First-principles data

When a bilayer of GaSe-type GaInS2 (S-Ga-In-S from the bottom) on SnSe2 in AbC AbbA stacking (sites lettered from the bottom, anions in capitals, strained to a common lattice) is calculated with optB86b-vdW (remark: not checked against measurements; sensitive to the choice of valence shells), the interlayer spacing between the facing atomic planes is 3.026 Å.
When a parallel-aligned GaS homobilayer with AbbA-BccB stacking order (vertical pressure Pz = 4 GPa, site labels in bottom-up order, uppercase anions) is calculated with rev-vdW-DF2 (remark: not checked against measurements), the interlayer spacing between the facing atomic planes is 2.699 Å, the electrostatic potential step (vacuum above minus below) is -37.0 mV, the interlayer shear mode of rigid layers is 28.8 cm-1, the interlayer breathing mode of rigid layers is 52.9 cm-1 and the mean electrostatic potential at the upper layer's atoms minus the lower's is -36.7 mV.